DFT results

At the DFT-LDA level, AlPSiS (space group P3m1) shows a formation energy per atom of -0.6 eV/atom.
At the DFT (PBEsol) level, Sc₂PdSb₃ (space group P4̄m2) shows a formation energy per atom of -0.7 eV/atom.
At the DFT (PBEsol) level, Ca₂SbPO₆ (space group Cmcm) shows a formation energy per atom of -2.6 eV/atom.
At the r2SCAN meta-GGA level, Ca₈Te₃SeH₈ (space group C2/m) (remark: doubtful: it includes the strain energy of another functional's geometry) shows a formation energy per atom of -1.2 eV/atom.
At the SevenNet-0 (machine-learned potential) level, PuIn₃ (space group P4/mmm) (remark: not the ground state) shows a formation energy per atom of -0.2 eV/atom.
At the HSE06 hybrid DFT level, Ni₄Rh₅Cu (space group P4/mmm) (remark: doubtful: it includes the strain energy of another functional's geometry) shows a formation energy per atom of 0.2 eV/atom.
According to r2SCAN meta-GGA, BaCu2Ga5 (space group Immm) has a formation energy per atom of -0.3 eV/atom.
According to DFT (PBEsol), Li₄PbP₂ (space group R3̄m) has a formation energy per atom of -0.4 eV/atom.
At the r2SCAN+rVV10 level, CaSc₂Te₄ (space group I422) shows a formation energy per atom of -1.3 eV/atom.
At the HSE06 hybrid DFT level, AlNb₂Mo (space group Fm3̄m) (remark: doubtful: it includes the strain energy of another functional's geometry) shows a formation energy per atom of -0.2 eV/atom.
At the DFT-LDA level, WN (space group P6₃mc) (remark: doubtful: it includes the strain energy of another functional's geometry) shows a formation energy per atom of -0.5 eV/atom. Experiment gives WN (phase not stated) a formation enthalpy of -24 kJ/mol.
According to r2SCAN meta-GGA, Co₂Ni₃Al₄ (space group Pmmm) (remark: doubtful: it includes the strain energy of another functional's geometry) has a formation energy per atom of -0.1 eV/atom.